Calculated properties

wurtzite ZnO (P63mc), Ag on Zn's site, charge 0, spin 1/2, about C3v symmetry, nucleus: Ag with 4 O at 2.08 to 2.21 Å, part of the defect and with the most spin | DD-PBE0 on HSE06 geometries (remark: transition-metal guests' couplings missed their lab check; the orbital term is left out, and may be large) | ¹⁰⁷Ag isotropic hyperfine parameter A$_{iso}$: 100 MHz | b(¹⁰⁷Ag) (A∥ = a + 2b): -33.6 MHz
Si, Ag at a substitutional site, charge -2, spin 1/2, about C1 symmetry, nucleus: Ag with 4 Si at 2.40 to 2.44 Å, part of the defect, 2.44 Å from the atom with the most spin | DD-PBE0 on HSE06 geometries (remark: transition-metal guests' couplings missed their lab check; the orbital term is left out, and may be large) | ¹⁰⁷Ag isotropic hyperfine parameter A$_{iso}$: 10.7 MHz | b(¹⁰⁷Ag) (A∥ = a + 2b): -15.3 MHz
low quartz (SiO$_2$), substitutional Ag on the Si site, charge -2, spin 1/2, about C2 symmetry, nucleus: Ag with 4 O at 1.98 to 2.19 Å, part of the defect and with the most spin | r2SCAN on HSE06 geometries (remark: transition-metal guests' couplings missed their lab check; the orbital term is left out, and may be large) | ¹⁰⁷Ag isotropic hyperfine parameter A$_{iso}$: -42.9 MHz | b(¹⁰⁷Ag) (A∥ = a + 2b): -34.1 MHz